First-principles data

We ran r²SCAN on AlLiNa<sub>2</sub>P<sub>2</sub> [#64] (calculated at 300 K) and found that its lattice thermal conductivity (a) is 4.3 W/(m K), its lattice thermal conductivity (b) is 2.4 W/(m K) and its lattice thermal conductivity (c) is 4.1 W/(m K).